aqueous Si-N acid hydrolysis of Si(NH₂)₂(OH)-NHSiH₃ (SiN cluster model) with H₃O⁺ (with 4 extra explicit water molecules and 1 M etchant, via an associative route) was studied in PBE0-D3(BJ)/SMD//B3LYP-D4 (remark: this method missed its lab check; in ωB97M-V/SMD it lies below a neighboring minimum, so is no barrier from that side), where its Gibbs energy of the second transition state relative to the separated reactants (H transfer, 25 °C) equals -19.7 kJ/mol and its Gibbs energy of the third transition state relative to the separated reactants (2 H transfers, 25 °C) equals -19.3 kJ/mol.

Within ωB97M-V/C-PCM//B3LYP-D4, the Ge-Ge bond oxidation by aqueous H₂O₂ in wet etching of germanium (modeled as a Ge(OH)F₂-GeH₃ cluster) (3 extra explicit H2O, [etchant] = 1 M, multistep oxidation pathway) (remark: this method missed its lab check; in ωB97M-V/SMD it lies below a neighboring minimum, so is no barrier from that side) is found to have a Gibbs energy of the second transition state relative to the separated reactants (H transfer, 25 °C) of 22.0 kJ/mol.

the splitting of Sn(OH)₃-OSn(OH)₃ (SnO₂ model cluster) at the Sn–O bond by H₂O₂ (its O–O bond remaining unbroken) under aqueous conditions (3 additional explicit water molecules, 1 M etchant, pathway in which the metal first binds the incoming group) was studied in PBE0-D3(BJ)/SMD//B3LYP-D4 (remark: this method missed its lab check; in ωB97M-V/SMD it lies below a neighboring minimum, so is no barrier from that side; includes the metal's uptake of water; the metal may hold too few waters; forms with a further bridge, which can be much lower, were left out), where its Gibbs energy of the second transition state relative to the separated reactants (H transfer, 25 °C) equals -60.6 kJ/mol.

Within LC-ωPBE-D3(BJ)/SMD//B3LYP-D4, In–As bond scission in In(OH)₂(H₂O)-AsH₂, a molecular model of InAs, via acidic hydrolysis with H₃O⁺ in water (1 additional explicit water molecule(s), etchant 1 mol/L, hydrolysis pathway) (remark: this method missed its lab check; in ωB97M-V/SMD it lies below a neighboring minimum, so is no barrier from that side; includes the metal's uptake of water; the metal may hold too few waters; with so few waters the separated reactants lie too high, so the etchant seems too reactive) is found to have a Gibbs energy of the second transition state relative to the separated reactants (In-As breaks, 25 °C) of 2.4 kJ/mol.

Within ωB97M-V/C-PCM//B3LYP-D4, the aqueous cleavage of the Si-Cl bond of Si(SiH3)3-Cl (a cluster model of silicon after a halogen's etch) by OH⁻ (4 further explicit waters, etchant at 1 mol/L, associative path) (remark: this method missed its lab check; in ωB97M-V/SMD it lies below a neighboring minimum, so is no barrier from that side) is found to have a Gibbs energy of the second transition state relative to the separated reactants (Si-Cl breaks and 2 H transfers, 25 °C) of -1.0 kJ/mol.

the aqueous cleavage of the Si-O bond of Si-OH at a corner of the cube Si8O12, whose other corners bear H (a cluster model of SiO2) by H3PO4 (with 3 extra explicit water molecules and 1 M etchant, via an associative route) was studied in PBE0-D3(BJ)/SMD//B3LYP-D4 (remark: this method missed its lab check; a structure keeps a stray imaginary mode; the vibrations don't confirm a saddle), where its Gibbs energy of the second transition state relative to the separated reactants (3 H transfers, 25 °C) equals 74.8 kJ/mol.

Within DLPNO-CCSD(T)/CBS//B3LYP-D4 plus ωB97M-V/SMD solvation, the aqueous SiF₃-OSi(OH)₃ + OH⁻ reaction (Si–O cleavage, SiO₂ cluster model) (with 2 extra explicit water molecules and 1 M etchant, via an associative route) (remark: this method missed its lab check; in ωB97M-V/SMD it lies below a neighboring minimum, so is no barrier from that side) is found to have a Gibbs energy of the second transition state relative to the separated reactants (Si-O forms, 25 °C) of -56.5 kJ/mol.

Si–C bond cleavage by aqueous F⁻ in the low-k organosilicate cluster model SiF₃-CH₃ (with 6 extra explicit water molecules and 1 M etchant, via an associative route) was studied in ωB97M-V/C-PCM//B3LYP-D4 (remark: this method missed its lab check; in ωB97M-V/SMD it lies below a neighboring minimum, so is no barrier from that side; the vibrations don't confirm a saddle), where its Gibbs energy of the second transition state relative to the separated reactants (Si-O forms, 25 °C) equals 10.0 kJ/mol.